| compound | space group | method | remark | computed band gap [eV] |
|---|---|---|---|---|
| MnCuKS3 | P2_1/m, no. 11 | HSE06 hybrid DFT | - | 0.00 |
| Cr2SrK2O8 | R-3m, no. 166 | GW (G0W0@r2SCAN) | - | 5.49 |
| Li2B24C | P-4n2, no. 118 | HSE06 hybrid DFT | - | 0.00 |
| Y2PbI2 | P-3m1, no. 164 | HSE06 hybrid DFT | - | 0.32 |
| Bi2Sc6SbSe3 | C2/m, no. 12 | r2SCAN meta-GGA | - | 0.00 |
| RbRaUO4 | I4mm | HSE06 hybrid DFT | - | 3.67 |
| La3PtGe | Pnma | r2SCAN meta-GGA | - | 0.00 |
| Pt6Sm2P3 | I4_1/amd, no. 141 | r2SCAN meta-GGA | 4f levels left out | 0.00 |
| C2HCsN8 | Pc, no. 7 | HSE06 hybrid DFT | - | 5.08 |
| K2UMoO12I2 | P2_1/c, no. 14 | HSE06 hybrid DFT | - | 3.88 |
| MgLaNaTeO6 | P2_1/m, no. 11 | HSE06 hybrid DFT | - | 4.72 |
| UHgCaBr6 | P-31c, no. 163 | HSE06 hybrid DFT | - | 1.73 |